Calculated properties

We ran HSE06@PBE on orthorhombic GePb$_{2}$O$_{6}$ in C222, orthorhombic and found that its calculated band gap is 2.20 eV.

When monoclinic TiV$_{3}$O$_{8}$ in C2/m, monoclinic (sheared by +2.25% between the [100] and [010] axes) is calculated with SevenNet-l3i5 (machine-learned potential), the strain energy is 1.295 meV atom⁻¹ and the τ is 1.766 GPa.

We ran PET-MAD-S 1.6 (machine-learned potential) on monoclinic Zn$_{5}$S$_{3}$Se$_{2}$ in Cm, monoclinic (uniaxial strain ε = +3% along [001]) and found that its strain energy is 6.126 meV atom⁻¹ and its uniaxial stress σ (positive in tension) is 3.209 GPa.

We ran GW (G0W0@PBE) on tetragonal germanium(IV) oxide ((001) biaxial strain, ε = +2.4%) and found that its calculated band gap is 2.86 eV. Experiment gives unstrained GeO2 (rutile, P42/mnm) a band gap of 4.68 eV.